{"formula": "orthorhombic molybdenum hexafluoride", "xc": "r2SCAN+rVV10, harmonic", "lowest phonon frequency at zone-boundary points that double the primitive cell (dispersion-corrected r2SCAN, negative if imaginary) [cm^-1]": 25.4, "highest Γ-point phonon frequency without LO-TO splitting (r2SCAN) [cm^-1]": 779, "r2SCAN frequency of the lowest optical mode at Γ (negative values denote imaginary frequencies) [cm^-1]": 40, "r2SCAN phonon frequency averaged over all modes [cm^-1]": 322, "phonon zero-point energy computed with the r2SCAN functional [meV atom⁻¹]": 59.9, "top-to-bottom frequency ratio of the lowest-lying gap in the r2SCAN+vdW phonon spectrum (set to 1 in the absence of a gap)": 1.26}